DFT results

formula	symmetry	system	theory	remark	result
CaAl2Te4	I422, tetragonal	Sb atom occupying a Te lattice site, 1 out of 16	r²SCAN	-	calculated widest band gap in the vicinity of the Fermi level 0.903 eV; calculated highest occupied to lowest unoccupied eigenvalue gap 0.501 eV
SrRuSi3	I4mm, tetragonal	Al atom occupying a Si lattice site (4-fold site), 1 out of 27	r²SCAN	-	unit-cell parameter a 4.221 Å; c lattice constant 10.22 Å; average distance from the impurity site to the 4 nearest atoms 2.577 Å; volumetric strain based on volume per atom 0.341 %
ordered Ta0.5Nb0.5Mo0.5W0.5Se4	Pm, monoclinic	-	HSE06+D3(BJ)	doubtful: the cells may differ in a second way, such as a distortion that only some of them made, so their differences needn't come from the stated change	density of electronic states g(E) within roughly 0.4 eV on either side of the Fermi level 0.268 states/eV per atom
NpS2	P4/nmm, tetragonal	-	HSE06	-	largest atomic spin magnetic moment 3.531 μB
BaCo2N2	I4/mcm, tetragonal	O atom occupying a N lattice site, 1 out of 12	SOGGA11	-	density of electronic states g(E) within roughly 0.4 eV on either side of the Fermi level 0.366 states/eV per atom
HfCu4Zn4	I4/mmm, tetragonal	-	HSE06	-	density of electronic states g(E) within roughly 0.2 eV on either side of the Fermi level 0.245 states/eV per atom
ordered In0.75Al0.25As0.5Sb0.5	P1, triclinic	-	r²SCAN	-	unit-cell parameter a 4.396 Å; cell parameter along the b axis 7.598 Å; c lattice constant 7.640 Å
LuAP	Imma, orthorhombic	neutral Lu vacancy, periodic cell with 40 atoms	optB88-vdW	-	calculated widest band gap in the vicinity of the Fermi level 4.825 eV; calculated highest occupied to lowest unoccupied eigenvalue gap 0.000 eV